The (010) surface of La7Ta8VO8N16 in P1 was studied in DFT (r2SCAN) (remark: may be polar), where its surface energy equals 1.41 J/m².